Calculated properties

formula & space group & theory & result \\
\hline
BaZnSn3 & I4mm & DFT (r2SCAN) & E$_f$ -0.40 eV/atom \\
Cs$_4$CdC$_{16}$ & P$\bar{3}$m1 & DFT (r2SCAN) & mass density 2.68 g/cm³; signed distance to the hull of all other phases (positive above) 46 meV atom⁻¹; DOS at E$_F$ 0.23 per eV per atom \\